Computed values

PW6B95-D3(BJ)//ωB97X-D3(BJ) run on formation of MoBr3 and CH3Br from MoBr4 and CH3 via gas-phase abstraction (remark: the same calculation in ωB97M-V missed its lab check on activation energies) finished: ΔH‡ for the quartet channel at T = 298 K referenced to the isolated reactants = 14.0 kJ/mol
HSE06 run on 4H-SiC, vacancy-mediated O diffusion on the C sublattice, path: the lowest for long-range travel within one plane, charge 0 (remark: a rival form or path lies close; not checked against measurements) finished: volume of migration, defined as +∂Em/∂p = 2.3 Å^3, ∂Em/∂ε_biax in the (001) plane, tensile strain positive = -124 meV/%, minimum strain derivative of the migration barrier over orientations, uniaxial stress along [100] (tensile strain positive) = -163 meV/%, maximum strain derivative of the migration barrier over orientations, uniaxial stress along [100] (tensile strain positive) = 19 meV/%